We ran BEEF-vdW on rescaled rev-vdW-DF2 geometries on Sn_Al in IrAl(110) (Al/Ir-terminated, site depth 4.4 Å) (remark: the same calculation in rev-vdW-DF2 missed its lab check on pure metals) and found that its substitutional defect formation energy with chemical potentials from solid α-Sn and solid Al is 2.89 eV.
When a Si atom (bonded to O and 3 C) of intact adsorbed SiMe3(OEt) on adsorbate-free Mo(110) (coverage 0.89 per nm²) is calculated with r²SCAN ΔSCF on r²SCAN+rVV10 geometries (remark: not checked against measurements; the hole is probably overscreened in this small cell), the core-level Si 2p3/2 binding-energy shift (relative to Si bonded to O and 3 C in gaseous SiMe3(OEt), after adding the adsorbate-free surface's work function) is 0.10 eV and the final-state (screening) part of the Si 2p3/2 shift (relative to Si bonded to O and 3 C in gaseous SiMe3(OEt), after adding the adsorbate-free surface's work function) is -1.86 eV.
When the reaction SiHCl3(g) → SiHCl2* + Cl* (dissociative adsorption; SiHCl2 goes to the C atom and Cl to the Si atom) at an atom of a step's edge and a top atom bonded to it (bare C and bare Si) on 4H-SiC(0001) with bilayer-height steps and H termination away from the reaction site (2.62 nm² cell) is calculated with ωB97M-V//r²SCAN+rVV10 (remark: not checked against measurements), the adsorption energy before reaction (negative if bound) is -0.75 eV and the reaction energy from separated reactants to product is -2.84 eV.
When the gas-phase reaction MoOF4 + Si(OCH3)(OSiH3)3 → MoO(CH3O)F3 + SiF(OSiH3)3 (second reactant: a molecular model of a methoxy group; surface modeled: silica) is calculated with transition-state theory with Eckart tunneling on r²SCAN-D4//ωB97X-D3(BJ) (remark: not checked against measurements; overstated, as the saddle lies below the reactants), the log10 rate constant (cm3 molecule-1 s-1, 100 °C, high-P limit) is -17.9, the log10 rate constant (cm3 molecule-1 s-1, 200 °C, high-P limit) is -17.8, the log10 rate constant (cm3 molecule-1 s-1, 300 °C, high-P limit) is -17.6 and the log10 rate constant (cm3 molecule-1 s-1, 400 °C, high-P limit) is -17.4.
When the electron-induced loss of a singly charged iodine cation from gas-phase BFI2 leaving neutral BFI and 2 free electrons is calculated with B2GP-PLYP-D3(BJ)//ωB97X-D3(BJ) (remark: not checked against measurements), the thermodynamic threshold (T = 0 K) is 13.62 eV.
We ran PBEsol on polar orthorhombic (Pca21) ZrO2 with Mg on 6.25% of the cation sites and compensating vacancies on 3.12% of the O sites (stress-free, one quasi-random Zr30Mg2O62 cell, single domain, axis 1 the long one and 3 along the polarization as counted from fluorite) (remark: not checked against measurements) and found that its piezoelectric tensor component e33 is -0.79 C/m2, its piezoelectric tensor component e31 is -0.17 C/m2, its piezoelectric tensor component e32 is -1.29 C/m2, its piezoelectric tensor component e15 is 0.01 C/m2 and its piezoelectric tensor component e24 is 0.88 C/m2.
We ran HSE06 ΔSCF on r²SCAN+rVV10 geometries on a Zr atom (in C4H13N2OZr; bonded to 2 N and O, and to 2 O of the surface) of the adsorbed product of the step O-Zr(NMe2)3* + H2O → O-Zr(NMe2)2(OH)* + HNMe2 (earlier: Zr(NMe2)4 binds at O-H and loses NMe2 as HNMe2) on low-cristobalite SiO2 (101) facet terminated by single silanols at 4.9/nm² (coverage 0.61 per nm²) (remark: not checked against measurements; the product may have lower forms; less sure for a transition metal in a compound) and found that its core-level Zr 3d5/2 binding-energy shift (relative to Zr bonded to 4 N in gaseous Zr(NMe2)4) is 1.84 eV.
When the gas-phase ion-pair formation e⁻ + W(tBu)Cl5 → W(tBu)Cl4⁺ + Cl⁻ + e⁻ is calculated with ωB97M-V//ωB97X-D3(BJ) (remark: not checked against measurements; a ground state's spin is unsure), the thermodynamic threshold (T = 0 K) is 6.23 eV.
When a vacancy–H defect pair (V_B–H_i) in boron nitride (BN) [No. 216] (charge 0, C3v symmetry, atom: the defect's H, with 1 N as neighbours) is calculated with r2SCAN, the on-site force constant along the stiffest axis (all other atoms fixed) is 37.8 eV/Å², the intermediate principal value of the onsite force-constant tensor Φii (all other atoms clamped) is 5.35 eV/Å², the smallest eigenvalue of the on-site force-constant matrix with all other atoms held fixed is 5.19 eV/Å² and the decrease in harmonic zero-point energy on replacing hydrogen with deuterium is 99 meV.
We ran harmonic transition-state theory on RPBE//rev-vdW-DF2 on the dissociation of adsorbed CH3CH2CH2CH2 into adsorbed CH3CH2CH2CH and H on the Al/Sc-terminated Al3Sc(111) surface and found that its 200 °C forward rate constant, log10(k/s⁻¹) is 3.5, its 300 °C forward rate constant, log10(k/s⁻¹) is 5.2, its 400 °C forward rate constant, log10(k/s⁻¹) is 6.4 and its log10 of the reverse rate coefficient in s⁻¹ per surface site at 300 °C, for unit coverages of the reacting species is 2.8.
We ran HISS on defect complex of an oxygen vacancy and an added hydrogen atom near the a-SiO2/a-InGaZnO4 heterointerface (6.3 Å into the amorphous InGaZnO4 from interface 2) (remark: one site in one model; an unsure charge correction; a lower structure may be missing; the passivant doesn't stay bonded at the defect; not checked against measurements) and found that its energy released on binding a free H atom, with the Fermi level at the valence-band maximum of amorphous InGaZnO4 is 6.06 eV and its dissociation energy for release of a free H atom, EF at midgap of a-InGaZnO4 is 4.29 eV.
When the gas-phase dissociative ionization e⁻ + Ga(allyl)Me → GaMe⁺ + allyl + 2 e⁻ is calculated with B2GP-PLYP-D3(BJ)//ωB97X-D3(BJ) (remark: not checked against measurements), the thermodynamic threshold (T = 0 K) is 8.60 eV.